## Ni₂GdO₄ (C2/c)
r²SCAN+U results
mean Bader charge (Gd): 2.19 e
mean Bader charge (Ni): 1.29 e
mean Bader charge (O): -1.19 e